First-principles data

Ba1 O7 Si2 V1 [I4/m] by r2SCAN+U => V–O nearest-neighbor distance 1.60 Å, Si–O nearest-neighbor distance 1.61 Å, Ba–O nearest-neighbor distance 2.77 Å
Cu3Au-type MnZn₃ by r2SCAN => Mn–Zn nearest-neighbor distance 2.69 Å